First-principles data

tetragonal Ta6WPd [I4/mmm, tetragonal]
functional: mBEEF
density of states within about 0.2 eV of the Fermi level: 0.577 states/eV per atom

monoclinic PbHg2SeTe2 [Cm, monoclinic]
functional: OFR2
remark: doubtful: it includes the strain energy of another functional's geometry
formation energy: -0.18 eV per atom

tetragonal MgCuSTe [P4/mmm, tetragonal], external pressure of 1.5 GPa
functional: PBEsol
volume: 19.0 Å³ per atom

hexagonal PrPtPdAl [P63mc, hexagonal]
functional: PBEsol+DMFT
largest lasting moment of a d shell in the paramagnet: 0.020 μB
largest instantaneous moment of a d shell: 0.726 μB
mass enhancement of the quasiparticles: 1.003